We ran GGA-PBE on orthorhombic NiSb$_2$ [Pnnm] (biaxially strained by +2.4% in the (001) plane) (remark: doubtful) and found that its E$_{strain}$ is 10.87 meV atom⁻¹.